Simulation summary

TaRuO4 (space group P21/c) (+3.6% uniaxial strain along [001]) was studied in PBEsol (remark: doubtful), where its average DOS within approximately ±0.4 eV of the Fermi level equals 0.548 states/eV per atom and its spin polarization around the Fermi energy equals -20.39 %. Within r2SCAN, Co4B3 (space group C2/c) (at 7.5 GPa) is found to have an average DOS within approximately ±0.4 eV of the Fermi level of 0.765 states/eV per atom, a spin polarization around the Fermi energy of -52.48 % and a largest on-site spin moment of 0.986 Bohr magnetons. Within r2SCAN+rVV10, TiMo$_2$Co$_2$Si$_3$ (space group Cmcm, #63) is found to have an average DOS within approximately ±0.4 eV of the Fermi level of 0.423 states/eV per atom. Within PBE, Sn3GeTe8 (space group P2/m) is found to have an average DOS within approximately ±0.4 eV of the Fermi level of 0.623 states/eV per atom. TiCo$_6$Ge$_6$ (space group P6/mmm, #191) was studied in LDA, where its average DOS within approximately ±0.4 eV of the Fermi level equals 0.758 states/eV per atom. Within r2SCAN+D3(BJ), Sb2In2Se3Te3 (space group Pm) is found to have an average DOS within approximately ±0.4 eV of the Fermi level of 0.178 states/eV per atom. Within PBE, tungsten trisulfide (WS$_3$) (space group P6/mmm, #191) is found to have an average DOS within approximately ±0.4 eV of the Fermi level of 0.542 states/eV per atom. Sr$_4$P$_3$ (space group I$\bar{4}$3d, #220) was studied in PBEsol (remark: doubtful), where its average DOS within approximately ±0.4 eV of the Fermi level equals 0.614 states/eV per atom. simple cubic Bi (space group Pm-3m) (started as Pm-3m) was studied in PBE (remark: doubtful), where its average DOS within approximately ±0.4 eV of the Fermi level equals 0.578 states/eV per atom. Within r2SCAN+rVV10, Fe$_7$Co$_4$Ni$_3$ (space group P4/mmm, #123) (under an applied pressure of 8 GPa) is found to have an average DOS within approximately ±0.4 eV of the Fermi level of 0.781 states/eV per atom, a spin polarization around the Fermi energy of -67.06 % and a largest on-site spin moment of 2.998 Bohr magnetons. Within PBE, Co$_4$AlSiO$_8$ (space group F$\bar{4}$3m, #216) (+2.4% strain applied along the [111] axis) is found to have an average DOS within approximately ±0.4 eV of the Fermi level of 0.589 states/eV per atom, a spin polarization around the Fermi energy of -89.03 %, a largest on-site spin moment of 2.631 Bohr magnetons, a strain energy E$_s$ of 3.468 meV per atom and an applied uniaxial stress (σ > 0 for tension) of 4.789 GPa. Within rev-vdW-DF2, Cd$_2$TeSe (space group P4mm, #99) (remark: doubtful) is found to have an average DOS within approximately ±0.4 eV of the Fermi level of 0.293 states/eV per atom. Within LDA, SnGeTe$_4$ (space group Cmc2$_1$, #36) ((010) biaxial strain, ε = +0.75%) is found to have an average DOS within approximately ±0.4 eV of the Fermi level of 0.423 states/eV per atom. Ti$_2$HfO$_5$ (space group Cm, #8) was studied in PBE, where its average DOS within approximately ±0.4 eV of the Fermi level equals 0.344 states/eV per atom. HfTa$_2$TiO$_8$ (space group Pm, #6) (under an applied pressure of 8 GPa) was studied in LAK, where its average DOS within approximately ±0.4 eV of the Fermi level equals 0.350 states/eV per atom, its spin polarization around the Fermi energy equals 41.46 % and its largest on-site spin moment equals 0.622 Bohr magnetons. Pd2GeSi (space group Pm) was studied in PBE, where its average DOS within approximately ±0.4 eV of the Fermi level equals 0.280 states/eV per atom. W5Mo2N7 (space group P-6m2) (+4.5% shear strain between [0001] and [11-20]) was studied in r2SCAN+rVV10, where its average DOS within approximately ±0.4 eV of the Fermi level equals 0.508 states/eV per atom. PtPdAu2 (space group P2/m) (+1.5% uniaxial strain along [100], other dimensions held) was studied in PBEsol (remark: doubtful: the average over energy may be far from the value at the Fermi level itself, and can even change the other way), where its average DOS within approximately ±0.4 eV of the Fermi level equals 0.662 states/eV per atom. Within PBEsol, NiAuIn (space group P3m1, #156) is found to have an average DOS within approximately ±0.4 eV of the Fermi level of 0.490 states/eV per atom. VNbMo$_2$O$_{10}$ (space group P4mm, #99) (shear strain of +2.4% between the [001] and [100] directions) was studied in PBEsol, where its average DOS within approximately ±0.4 eV of the Fermi level equals 0.264 states/eV per atom, its spin polarization around the Fermi energy equals -4.33 % and its largest on-site spin moment equals 0.482 Bohr magnetons. Hf$_4$Zr$_2$NbN$_7$ (space group C2/m, #12) (+3% strain applied along the [001] axis) was studied in LDA, where its average DOS within approximately ±0.4 eV of the Fermi level equals 0.337 states/eV per atom. TaVSe5 (space group P2/m) was studied in AM05, where its average DOS within approximately ±0.4 eV of the Fermi level equals 0.677 states/eV per atom, its spin polarization around the Fermi energy equals 9.96 % and its largest on-site spin moment equals 0.911 Bohr magnetons. Within r2SCAN, RhBi$_2$ (space group P2$_1$/c, #14) ((001) biaxial strain, ε = -3%) is found to have an average DOS within approximately ±0.4 eV of the Fermi level of 0.316 states/eV per atom, a strain energy E$_s$ of 27.71 meV per atom and a mean biaxial stress (tension positive) of -6.065 GPa. Fe$_2$PtPd (space group P4/mmm, #123) was studied in PBE, where its average DOS within approximately ±0.4 eV of the Fermi level equals 0.767 states/eV per atom, its spin polarization around the Fermi energy equals -52.09 %, its largest on-site spin moment equals 2.969 Bohr magnetons and its relative energy E$_{rel}$ (reference: Pmmm ordering) equals -1.372 meV per atom. MnZn$_4$ (space group Im$\bar{3}$m, #229) was studied in revTPSS (remark: not the ground state; doubtful), where its average DOS within approximately ±0.4 eV of the Fermi level equals 0.735 states/eV per atom. CoFe (space group R$\bar{3}$m, #166) was studied in WC, where its average DOS within approximately ±0.4 eV of the Fermi level equals 1.391 states/eV per atom and its largest on-site spin moment equals 1.482 Bohr magnetons. Measurements on Fe0.5Co0.5 (alloy) find an ordered moment of 2.9 μB (for Fe, neutron diffraction). Within PBEsol+D3(BJ), β-copper pyrophosphate (space group C2/m, #12) (under an applied pressure of 12 GPa) is found to have an average DOS within approximately ±0.4 eV of the Fermi level of 0.252 states/eV per atom, a spin polarization around the Fermi energy of -43.29 % and a largest on-site spin moment of 0.621 Bohr magnetons. SrNiO$_2$ (space group Cmcm, #63) (treated as non-magnetic) was studied in LDA (remark: doubtful), where its average DOS within approximately ±0.4 eV of the Fermi level equals 0.466 states/eV per atom. Within PBEsol, TiV3O8 (space group P2/m) is found to have an average DOS within approximately ±0.4 eV of the Fermi level of 0.458 states/eV per atom, a spin polarization around the Fermi energy of 79.84 % and a largest on-site spin moment of 1.133 Bohr magnetons. Within r2SCAN+SOC, Zr$_3$Mo$_2$AlN$_6$ (space group P3m1, #156) (-3% strain applied along the [0001] axis) is found to have an average DOS within approximately ±0.4 eV of the Fermi level of 0.363 states/eV per atom. Zr$_6$BSnSi (space group P$\bar{6}$, #174) was studied in WC, where its average DOS within approximately ±0.4 eV of the Fermi level equals 0.741 states/eV per atom. ZrTa3Nb4N8 (space group P3m1) was studied in rev-vdW-DF2, where its average DOS within approximately ±0.4 eV of the Fermi level equals 0.230 states/eV per atom.